Computed values

## TlCuPSe3 [P21/c], In substituting for Tl, 1 in 8
MACE-MPA-0 (machine-learned potential) results
substitution energy E_sub: 0.3 eV

## W3Rh5 [Amm2], Re substituting for W (site 1 of 3), 1 in 12
OFR2 results
remark: doubtful: it includes the strain energy of another functional's geometry
substitution energy E_sub: 0.3 eV

## monoclinic ordered Sn0.3Ge0.6Si0.1 [No. 8], antimony dopant on a tin site (SbSn) (site 1 of 3), 1 in every 9 substituted
DFT-HSE06 results
substitution energy E_sub: 0.8 eV

## monoclinic Ga4BaO7 [No. 15], fluorine dopant on an oxygen site (FO) (site 3 of 4), 1 in every 14 substituted
PBEsol+D3 results
remark: doubtful: it includes the strain energy of another functional's geometry
substitution energy E_sub: 0.7 eV

## SbSeCl [P63mc], Br substituting for Se, 1 in 18
DFT (LDA) results
remark: doubtful: it includes the strain energy of another functional's geometry
substitution energy E_sub: 0.0 eV

## trigonal Ti2TaC3 [No. 164], phosphorus dopant on a carbon site (PC) (next to 3 Ta and 3 Ti), 1 in every 12 substituted
rev-vdW-DF2 results
remark: doubtful: it includes the strain energy of another functional's geometry
substitution energy E_sub: 1.6 eV

## hexagonal Ti3Se4 [No. 176], hafnium dopant on a titanium site (HfTi), 1 in every 12 substituted
DFT-HSE06 results
remark: doubtful: it includes the strain energy of another functional's geometry
substitution energy E_sub: -0.1 eV

## LaIr2SnGe [Cmme], Co substituting for Ir (5-fold site), 1 in 12
MACE-MPA-0 (machine-learned potential) results
substitution energy E_sub: 0.6 eV

## rhombohedral GaRh4Sc3 [No. 166], cadmium dopant on a gallium site (CdGa), 1 in every 4 substituted
r2SCAN+rVV10 results
remark: doubtful: it includes the strain energy of another functional's geometry
substitution energy E_sub: 1.0 eV

## VMnRuZn [F-43m], Pd substituting for Ru, 1 in 8
DFT-PBEsol results
remark: doubtful
substitution energy E_sub: -0.4 eV

## rhombohedral Ti8C5 [No. 166], iridium dopant on a titanium site (IrTi) (3-fold site), 1 in every 16 substituted
DFT-HSE06 results
remark: doubtful: it includes the strain energy of another functional's geometry
substitution energy E_sub: 0.9 eV

## orthorhombic Al6Ni3Co2Ru [No. 25], gallium dopant on a nickel site (GaNi) (next to 8 Al, 5 Ni and 1 Ru), 1 in every 6 substituted
BLYP results
remark: doubtful: it includes the strain energy of another functional's geometry
substitution energy E_sub: 2.0 eV